Simulation summary

According to PET-MAD-S 1.6 (machine-learned potential), Ta2NbMo3 [R-3m] has a volume of 17.1 Å³/atom.
According to r²SCAN, CdGaPSe [R3m] has a volume of 24.0 Å³/atom.
At the GGA-PBEsol level, CoNi2Ag3Al6 [Pm] shows a formation energy of -0.32 eV/atom.
At the GGA-PBEsol level, Cd3Ag2Zn2P4 [P-3m1] shows a volume of 18.7 Å³/atom.